Computed values

| Compound | Case | Method | Remark | Bond dissociation energy D_0 [eV] |
|---|---|---|---|---|
| gas-phase dissociation Co(EtCp)F → Co(EtCp) + F | - | PBE0-D3(BJ)//ωB97X-D3(BJ) | not checked against measurements | 5.35 |
| gas-phase dissociation MnCp2 → MnCp + Cp | - | CCSD(T)//ωB97X-D3(BJ) | not checked against measurements; some of this molecule's thresholds have a large triples correction; a ground state's spin is unsure | 3.03 |
| gas-phase dissociation Ag(MeCp) → Ag + MeCp | - | CCSD(T)//ωB97X-D3(BJ) | not checked against measurements | 1.51 |
| gas-phase dissociation GaMe2(iPr-amd) → GaMe(iPr-amd) + CH3 | iPr-amd: N,N'-diisopropylacetamidinato | r²SCAN-D4//ωB97X-D3(BJ) | not checked against measurements | 3.06 |
| the gas-phase dissociation Hnacnac → CH3NHCCHC(CH3)NCH3 + CH3 | parent molecule: N,N'-dimethyl-2,4-pentanediimine (enamine) | CCSD(T)//ωB97X-D3(BJ) | not checked against measurements | 4.27 |
| gas-phase dissociation As(SMe)3 → As(SMe)2 + SMe | - | CCSD(T)//ωB97X-D3(BJ) | not checked against measurements | 2.46 |
| gas-phase dissociation Se(NEt2)(OH) → Se(NEt2) + OH | - | PBE0-D3(BJ)//ωB97X-D3(BJ) | not checked against measurements | 2.47 |
| gas-phase dissociation Co(CO)2(NO)(NCMe) → Co(CO)2(NCMe) + NO | NCMe: acetonitrile | r²SCAN-D4//ωB97X-D3(BJ) | not checked against measurements | 2.18 |
| gas-phase dissociation Nb(O)H(OiPr)2 → NbH(OiPr)2 + O | - | ωB97M-V//ωB97X-D3(BJ) | not checked against measurements | 7.51 |
| gas-phase dissociation ScCp2(SiH3) → ScCp(SiH3) + Cp | - | ωB97M-V//ωB97X-D3(BJ) | not checked against measurements | 4.39 |
| gas-phase dissociation Mg(EtCp)(NH2) → Mg(EtCp) + NH2 | - | CCSD(T)//ωB97X-D3(BJ) | not checked against measurements | 3.60 |
| bond scission in a free Fe(CO)$_{4}$(N$_{2}$) molecule to form Fe(CO)$_{4}$ and N$_{2}$ | - | PBE0-D3(BJ)//ωB97X-D3(BJ) | not checked against measurements; the double hybrid and the other functionals disagree; a ground state's spin is unsure | 0.47 |
| the gas-phase dissociation Sc(OH)(OiPr)2 → Sc(OH)(OiPr) + OiPr | - | ωB97M-V//ωB97X-D3(BJ) | not checked against measurements | 4.95 |
| the gas-phase dissociation HfCl2(NEtMe) → HfCl(NEtMe) + Cl | - | CCSD(T)//ωB97X-D3(BJ) | not checked against measurements; the spin-orbit correction may lower a closed shell slightly too much | 5.04 |
| isolated-molecule dissociation GaCl$_{2}$(hmds) → GaCl$_{2}$ + hmds | hmds: bis(trimethylsilyl)amido | B2GP-PLYP-D3(BJ)//ωB97X-D3(BJ) | not checked against measurements | 4.13 |
| gas-phase dissociation CoCp(N2) → CoCp + N2 | - | CCSD(T)//ωB97X-D3(BJ) | not checked against measurements; some of this molecule's thresholds have a large triples correction | 1.08 |
| gas-phase dissociation Zr(NMe2)3(OSiH3) → Zr(NMe2)2(OSiH3) + NMe2 | - | r²SCAN-D4//ωB97X-D3(BJ) | not checked against measurements | 3.54 |
| gas-phase dissociation W(CO)4(NCMe) → W(CO)4 + MeCN | NCMe: acetonitrile | PBE0-D3(BJ)//ωB97X-D3(BJ) | not checked against measurements | 1.69 |
| the gas-phase dissociation GeMe3(NiPr2) → GeMe3 + NiPr2 | - | B2GP-PLYP-D3(BJ)//ωB97X-D3(BJ) | not checked against measurements | 3.18 |
| gas-phase dissociation Mg(SiMe3)2 → Mg(SiMe3) + SiMe3 | - | r²SCAN-D4//ωB97X-D3(BJ) | not checked against measurements | 2.05 |
| gas-phase dissociation YCp2Br → YCpBr + Cp | - | PBE0-D3(BJ)//ωB97X-D3(BJ) | not checked against measurements | 4.46 |
| gas-phase dissociation Cu(nacnac)(SMe2) → Cu(SMe2) + nacnac | nacnac: N,N'-dimethyl-2,4-pentanediiminato | PBE0-D3(BJ)//ωB97X-D3(BJ) | not checked against measurements | 3.88 |
| gas-phase dissociation VHEt3 → VHEt2 + C2H5 | - | PBE0-D3(BJ)//ωB97X-D3(BJ) | not checked against measurements | 1.72 |
| the gas-phase dissociation SbCl2(NEtMe) → SbCl2 + NEtMe | - | r²SCAN-D4//ωB97X-D3(BJ) | not checked against measurements | 2.16 |